According to GLLB-SC, a sheet of LiH2N (C2/c) (3 layers) has an effective mass of electrons of 0.64 m_e.
According to SevenNet-l3i5 (machine-learned potential), monoclinic In3Au6BiSb2 (#8) has a formation energy from the elements of -0.11 eV per atom.
According to PBEsol, the (110) surface of V2MnRu3 (P4/mmm) (8.5 Å film) (remark: not the ground state) has a theoretical electronic band gap of 0.00 eV.
At the r²SCAN+SOC level, Vac_Nb (q = 0) in tetragonal Ta4Nb (#87) (supercell size: 25 atoms, chemical potential limit: Nb-rich) (remark: doubtful: it includes the strain energy of another functional's geometry) shows an E_form of 3.12 eV.